Computed values

Formula; Symmetry; Functional; Remark; Result
TiMo2NbO8; Immm; CHGNet 0.3.0 (machine-learned potential); doubtful: it relaxed to a cell whose proportions differ from the given one's by over 8%; "G_VRH 35.87 GPa; E_VRH 99.77 GPa; isotropic Poisson ratio (VRH) 0.391; longitudinal sound speed in the polycrystalline material 6.127 km s⁻¹; isotropic aggregate VS 2.595 km s⁻¹; Debye temperature from elastic constants 381.9 K"
TiWSi4; F222; PET-OMat-S (machine-learned potential); -; "G_VRH 125.4 GPa; E_VRH 305.0 GPa"